DFT results

At the HSE06+D3(BJ) level, SbOCl2Br (space group C2/m, monoclinic) shows a formation energy per atom of -0.85 eV/atom.

At the r2SCAN level, Ti2CuPd5 (space group I4/mmm) shows a D_calc of 9.893 g/cc, a mean nearest-neighbour distance of 2.721 Å, an a-axis lattice constant of 5.547 Å, a lattice parameter c of 7.542 Å, a mean separation ⟨d⟩ between palladium and its 12 closest neighbors of 2.738 Å and a mean separation ⟨d⟩ between copper and its 12 closest neighbors of 2.738 Å.

According to PET-MAD-S 1.6 (machine-learned potential), CdNaKSiS2Se2 (space group P1, triclinic) has a bulk modulus B_0 of 32 GPa.

At the PET-MAD-S 1.6 (machine-learned potential) level, Al2S2Te (space group I4_1md, tetragonal) shows a lowest zone-center optical phonon frequency (negative if imaginary) of 62.62 cm^-1, a κ_l,avg (300 K) of 5.978 W/mK, a κ_L (⊥ c, 300 K) of 5.763 W/mK, a c-axis phonon thermal conductivity κ_ph at T = 300 K of 6.408 W/mK and an average κ_L at 300 K (isotopically pure) of 6.115 W/mK.

At the OFR2 level, GaRhSr (space group P4/nmm, tetragonal) (+1.5% isotropic strain within the (001) plane) shows a calculated band gap of 0.00 eV.

At the HSE06+D3(BJ) level, KSi (space group P3m1, trigonal) shows a calculated band gap of 0.00 eV.

According to r2SCAN, AlZn2LiO4 (space group I-42m, tetragonal) has a κ_l,avg (300 K) of 23.79 W/mK, a κ_L (⊥ c, 300 K) of 23.53 W/mK, a c-axis phonon thermal conductivity κ_ph at T = 300 K of 24.29 W/mK and an average κ_L at 300 K (isotopically pure) of 25.88 W/mK.

According to PBEsol, Ag4S3O3 (space group P1) (-1% biaxial strain in the (100) plane) has an E_strain of 0.828 meV atom⁻¹ and an average in-plane stress (σ_xx + σ_yy)/2 (tensile > 0) of -0.792 GPa.

At the PBEsol level, ordered Mg0.25Cd0.25Zn0.5Te0.5S0.5 (space group Cm, monoclinic) (remark: doubtful) shows a hole conductivity effective mass (directional harmonic mean) of 0.269 m₀.

According to r2SCAN, Cu2Ti (space group Cmcm, orthorhombic) has a V/N of 13.1 A^3/atom.

At the PBEsol level, ordered W0.5Mo0.5Ru2Ag (space group Amm2, orthorhombic) shows an electronic density of states near the Fermi level (within about 0.2 eV) of 1.038 states/eV per atom, an isotropic shear modulus μ (Hill approximation) of 82.43 GPa, a VRH Young's modulus of 222.3 GPa, a Poisson's ratio (Voigt–Reuss–Hill average) of 0.348, an aggregate compressional wave velocity V_P of 5.242 km/s and a transverse sound velocity v_t of the polycrystalline aggregate of 2.530 km/s.

According to PBEsol, Cr3N (space group P-6m2) (on the lattice of Co3N) has a calculated band gap of 0.00 eV.